Computed values

formula; symmetry; case; functional; remark; energy of defect formation with the Fermi level at the gap centre [eV]
SrAgSF; P4/nmm, no. 129; substitutional oxygen on the fluorine site (O(F)), at the defect's most favorable μ limit; r²SCAN with HSE06 band edges; "further charges may be stable; The perfect crystal gains by a distortion that a defect or a carrier set off in another calculation, so it is probably unstable at 0 K, and these numbers are for the undistorted form"; 1.06